monoclinic Ga4Al2As3P3 (#5) by DFT (PBEsol) → E_f -0.41 eV/atom
tetragonal MnZnGa2 (#123), mercury-for-zinc substitution (Hg_Zn), 1/8 substitution by hybrid DFT (HSE06) → electronic density of states near the Fermi level (within about 0.4 eV) 0.222 states/eV per atom, total magnetization of the cell 0.000 μB, maximum site-projected spin moment 4.186 μB